Simulation summary

RuAl (CsCl structure) Σ3 (111)[1-10] STGB containing Ag substituted for Al (segregant areal density 1.62 nm^-2) was studied in PBEsol (remark: not checked against measurements), where its segregation energy from the same sort of site in bulk RuAl (negative if bound) (most stable site) equals -1.14 eV.